Computed values

When a Zn atom (neighbours O at 1.96, 2.04, 2.10 and 2.30 Å; H at 1.68 Å; nearest metal Zn at 2.67 Å; 1.68 Å from the defect) at interstitial H (charge -1; as H on metal; nearest metals Zn at 1.7 Å, Zn at 1.8 Å, Zn at 2.8 Å, Zn at 3.3 Å and Zn at 3.4 Å) in amorphous ternary oxide containing gallium and zinc in a mole ratio of 1 to 5 is calculated with LAK on r2SCAN geometries (remark: such values missed their lab check; a learned potential made the glass; usually not the lowest form at this charge), the quadrupole coupling C_Q of ⁶⁷Zn is -19.4 MHz and the field-gradient asymmetry η is 0.24. We ran BEEF-vdW on rev-vdW-DF2 geometries on an ordered monolayer of the carboxylic acid C12H22O2 (R-COOH → RCOO* + ½ H2, R = undec-10-enyl) on bare Ru(0001) (5.29 molecules per nm², 1 per cell) (remark: this kind of calculation missed its lab check; such changes were mostly too negative) and found that its change in work function on coating is -1.32 eV. When the mean spectrum of 64 random O atoms in a-InGaZnO (In:Ga:Zn = 1:4:1) (pristine structure, 1 eV smearing, energy scale set by matching the ZnO peak to experiment) is calculated with r2SCAN with half a core hole (remark: not checked against measurements; a learned potential made the glass), the peak cross-section of the O K-edge absorption (1st of 2 peaks) is 1.02 Mb and the peak cross-section of the O K-edge absorption (2nd of 2 peaks) is 0.96 Mb. When the reaction B2H6(g) → BH3* + BH3(g) (dissociative adsorption; one BH3 stays on the B atom) at the two atoms of one dimer (bare Ge and bare B) on otherwise H-terminated Ge(001)-(2×1) (A = 2.56 nm² per surface cell) is calculated with HSE06-D3(BJ)//r2SCAN+rVV10 (remark: r2SCAN+rVV10 missed its lab check on barriers; a higher saddle may lie on the way; no saddle was found), the activation barrier (from the start of the path) is 0.66 eV. We ran PBEsol ΔSCF on r2SCAN+rVV10 geometries on a Cl atom (bonded to 3 Rh of the surface) of the adsorbed product of the step TaCl5 → TaCl4* + Cl* on Rh(111) (clean surface) (surface coverage 1.01 nm⁻²) (remark: its lab check passed, but had no case like this; the product may have lower forms) and found that its core-level Cl 2p3/2 binding energy (from the Fermi level, calibrated to one measured line) is 198.66 eV. We ran DFT-r2SCAN on N replacing one Si atom near the interface of the HfO2/Si(001) stack after H addition (at a depth of 2.1 Å in Si, measured from interface 1 between its upper (001) face and HfO2) (remark: one site in one model; a metastable level in HSE06; its depth differs with its charge; the same calculation in HSE06 missed its lab check) and found that its transition level above valence band of Si (+2/+1) is 0.37 eV. When a regular arsenic-arsenic bond near the interface of Al2O3 with the arsenic-terminated (001) face of GaAs (1.5 Å into the GaAs from interface 2, the lower As-terminated (001) face of GaAs against Al2O3, total charge +1, reaction: among the atoms of As-H-As, a step that breaks As-H, As-As and O-Al and forms As-As, As-Al and O-H) is calculated with DFT-r2SCAN (remark: one path at one site in one model; a more direct path may be much lower; an end point may not be fully relaxed; more than one step, with one saddle converged; the products have a lower arrangement; only H's modes are counted; not checked against measurements), the zero-point correction to the forward barrier (with hydrogen) is -0.072 eV, the zero-point correction to the forward barrier (with deuterium) is -0.051 eV, the zero-point correction to the reverse barrier (with hydrogen) is -0.167 eV, the zero-point correction to the reverse barrier (with deuterium) is -0.118 eV, the zero-point correction to the reaction energy (with hydrogen) is 0.095 eV and the zero-point correction to the reaction energy (with deuterium) is 0.067 eV. We ran DFT-r2SCAN on Ga substituting for Al near the interface of Al2O3 on GaN(0001) (4.9 Å into the amorphous Al2O3 from interface 2, the N face, (000-1), of GaN against Al2O3, at a site bonded to 5 O, Fermi level at the VBM of GaN, against α-Ga and fcc Al) (remark: one site in one model; not checked against measurements) and found that its formation energy (charge 0) is 3.09 eV. We ran r2SCAN ΔSCF on r2SCAN+rVV10 geometries on an N atom (in a molecule with no bond to the surface; bonded to 2 C) of intact adsorbed 1,2,4-triazole on hydroxyl-terminated α-Al2O3(0001) at a bridging OH coverage of 15.3 nm⁻² (surface coverage 0.73 nm⁻²) (remark: not checked against measurements) and found that its core-level N 1s binding-energy shift (relative to N bonded to 2 C in gaseous triazole) is -1.37 eV, its initial-state part of the N 1s shift (relative to N bonded to 2 C in gaseous triazole) is -0.50 eV and its final-state (screening) part of the N 1s shift (relative to N bonded to 2 C in gaseous triazole) is -0.87 eV. When a N substitutional on O in corundum-type gallium oxide (defect charge +5, off-center N resembling an interstitial next to a vacancy, scattering by free carriers excluded, 1e20 defects per cm³) is calculated with HSE06 (partly with r2SCAN force constants) + T-matrix and Boltzmann transport (remark: the same calculation in r2SCAN missed its lab check on dopants that give free carriers; the defect's scattering is probably a little low), the mean phonon-defect scattering rate from the force-constant change alone (1.5 THz) is 26 ns⁻¹, the mean phonon-defect scattering rate from the force-constant change alone (2 THz) is 100 ns⁻¹, the mean phonon-defect scattering rate from the force-constant change alone (3 THz) is 430 ns⁻¹, the mean phonon-defect scattering rate from the force-constant change alone (4 THz) is 270 ns⁻¹, the mean phonon-defect scattering rate from the force-constant change alone (6 THz) is 270 ns⁻¹ and the mean phonon-defect scattering rate from the force-constant change alone (8 THz) is 290 ns⁻¹. When [Fe(C3H2O4)(OH)(H2O)2]− in water (trigonal bipyramidal, quintet, ligand bound by 2 carboxyl O; ligand, in any protonation state: malonate) is calculated with ωB97M-V/SMD//B3LYP-D4 with no outer waters, the intrinsic atomic orbital charge on Fe is 1.38 e, the intrinsic atomic orbital charge on the malonate ligand is -1.76 e, the mean intrinsic atomic orbital charge per water ligand is 0.07 e, the intrinsic atomic orbital charge on the hydroxide ligand is -0.77 e, the intrinsic atomic orbital charge on the most positive H is 0.432 e and the spin population on Fe is 3.75. When an O atom (in C4H12O4Ti; bonded to C and Ti; O-C 1.40 Å, O-Ti 1.77 Å) of reacted Ti(OMe)4 (turned into C4H12ClO4Ti (with Cl from the slab, on Si)) on 2×1-reconstructed Si(100) slab with both atoms of every dimer singly Cl-terminated (surface coverage 0.85 nm⁻²) is calculated with HSE06 ΔSCF on r2SCAN+rVV10 geometries (remark: its lab check passed, but had no case like this; other products may be lower), the core-level O 1s binding energy (from the vacuum level of the adsorbate-free surface, calibrated to one measured line) is 537.03 eV. When the polar dissociation of an isolated Cr(C2H4)(CO)4 molecule to Cr(C2H4)(CO)3⁻ and CO⁺ by electron impact is calculated with ωB97M-V//ωB97X-D3(BJ) (remark: not checked against measurements; the double hybrid and the other functionals disagree), the thermochemical threshold energy at 0 K is 14.23 eV. We ran HSE06 on r2SCAN+rVV10 geometries on magnesium and tungsten co-doped GaN, hexagonal BN-like polymorph with planarity enforced, 37.5% and 12.5% of cation sites respectively (fully relaxed, single Ga24Mg18W6N48 SQS) (remark: this method missed its lab check; an electronic state is unsure) and found that its calculated band gap (counting any defect levels) is 0.79 eV. When an O atom (in CH3O; bonded to C, and to 2 In of the surface) of the adsorbed product of the step OH* + MeOH → OMe* + H2O on bixbyite (Ia-3) In2O3 with a hydroxylated (111) face carrying bridging OH at an areal density of 3.4 nm⁻² (surface coverage 0.56 nm⁻²) is calculated with r2SCAN ΔSCF on r2SCAN+rVV10 geometries (remark: the product may have lower forms), the core-level O 1s binding energy (from the vacuum level of the adsorbate-free surface, calibrated to one measured line) is 535.08 eV, the core-level O 1s binding-energy shift (relative to the substrate's own line) is 1.21 eV, the initial-state part of the O 1s shift (relative to the substrate's own line) is 0.25 eV and the final-state (screening) part of the O 1s shift (relative to the substrate's own line) is 0.96 eV. We ran DFT-r2SCAN on Cl on O's site next to Ta on Zr's site in monoclinic ZrO2 (space group P21/c) (charge -2, on the O site with 3 Zr at 2.05 to 2.16 Å) (remark: such values missed their lab check) and found that its initial-state O 1s binding-energy shift from the perfect crystal (one atom 3.4 Å from the defect's centre) is -0.46 eV, its initial-state O 1s binding-energy shift from the perfect crystal (one atom 3.7 Å from the defect's centre, the lower in value of 2 sorts there) is -0.38 eV, its initial-state O 1s binding-energy shift from the perfect crystal (one atom 3.7 Å from the defect's centre, the higher in value of 2 sorts there) is -0.12 eV, its initial-state O 1s binding-energy shift from the perfect crystal (one atom 3.8 Å from the defect's centre) is -0.10 eV, its initial-state O 1s binding-energy shift from the perfect crystal (one atom 4.5 Å from the defect's centre, the lower in value of 2 sorts there) is -0.55 eV and its initial-state O 1s binding-energy shift from the perfect crystal (one atom 4.5 Å from the defect's centre, the higher in value of 2 sorts there) is -0.43 eV. We ran r2SCAN+rVV10 on the etch step (*O)2Si(OH)2 + H2O(g) → (*O)Si(OH)3 + *OH (H2O breaking the Si-O back bond; once the site has reacted with 1 H2O) on α-cristobalite SiO2 (101) slab, NH2 coverage 4.9 nm⁻² (simulation cell of 1.63 nm²) (remark: the surface is metastable, as it has a lower form) and found that its Si-O distance at the transition state (a bond that the reaction forms) is 1.81 Å, its O-H distance at the transition state (a bond that the reaction forms) is 1.09 Å, its O-H distance at the transition state (a bond that the reaction breaks) is 1.35 Å, its Si-O distance at the transition state (a bond that the reaction breaks) is 1.93 Å and its lower bound on the transition state's imaginary frequency is 471 cm-1. When a pair made of an Y substitutional on Hf and a B substitutional on Si in tetragonal HfSiO4 (hafnium silicate) (space group I41/amd) (most stable configuration of each charge state) is calculated with DFT-HSE06 (remark: the supercell may bias an open shell's anisotropy; a charge isn't stable at this strain; not checked against measurements), the transition level above the valence band top at a hydrostatic volume change of +1.5% (0/-1) is 1.618 eV, the transition level above the valence band top at +2% biaxial strain in the (001) plane (0/-1) is 1.638 eV and the transition level above the valence band top at +1% strain under uniaxial stress along [100] in the most favourable orientation (0/-1) is 1.606 eV. When the reaction P=O + HCl → P(Cl)-OH of one molecule with one P=O bond in BPSG with an atomic ratio B:P:Si = 3:2:14 (modeled as Si28B6P4O75) (at an individual P=O group chosen for a low-lying transition state, bond distance 1.45 Å, target P bearing 4 O, the group's O linked to 1 P) is calculated with r2SCAN on r2SCAN+rVV10 geometries (remark: not checked against measurements; the glass is a bond-switching model), the energy of the molecule beside the bond before it reacts (relative to the free gas and the empty glass) is -0.24 eV. When an ordered monolayer of the amine C10H6F17N (R-NH2 → RNH2*, R = 1H,1H,2H,2H-perfluorodecyl) on bare La2O3(0001) in its hexagonal polymorph is calculated with optB88-vdW on rev-vdW-DF2 geometries (remark: this kind of calculation missed its lab check), the packing density with the lowest energy per molecule (out of 2.49, 2.99 and 3.74) is 2.99 molecules/nm². We ran DFT-r2SCAN on a Cu interstitial in zinc-blende ZnS and found that its Bader charge of the Cu atom (defect charge +1) is 0.49 e and its Bader charge of the Cu atom (defect charge -1) is 0.45 e. When oxidation of the Ge-Ge bond of cluster-model germanium, GeH2(OH)-GeH3, by H2O2 with added NH3 in water (one-step oxidation mechanism, with 3 additional explicit waters, etchant as a preformed complex at 1 M) is calculated with LC-ωPBE-D3(BJ)/SMD//B3LYP-D4 (remark: this method missed its lab check; ωB97M-V's barriers for Ge and SiGe are far above those from measured etch rates), the Gibbs energy barrier at 25 °C (largest rise from the reactants or any minimum reached first) is 139.2 kJ/mol and the log10 of the Eyring rate per bond in s⁻¹ (25 °C, 1 mol/L of preassociated etchant) is -11.6. When an O atom (bonded to 3 Ga; 2.74 Å from the defect) at interstitial H (charge -1; as H on metal; nearest metals Ga at 1.5 Å, Ga at 2.6 Å, Ga at 2.9 Å, In at 2.9 Å and Ga at 3.0 Å) in amorphous ternary oxide containing indium and gallium in a mole ratio of 1 to 1 is calculated with LAK on r2SCAN geometries (remark: such values missed their lab check; a learned potential made the glass; usually not the lowest form at this charge; includes a lasting rearrangement of the glass), the quadrupole coupling C_Q of ¹⁷O is 4.07 MHz. When Re4 cluster on Ti(0001) (lowest-energy 2D structure, lying flat) is calculated with DFT-PBEsol (remark: the program warned about an electronic state; the slab's magnetism may be an artefact), the shortest Re-Re distance within the cluster is 2.51 Å, the shortest distance to a surface Ti atom is 2.40 Å, the net Hirshfeld spin moment on the cluster is 0.0 μB and the adhesion energy against the free cluster frozen in this shape (positive if bound) is 18.65 eV.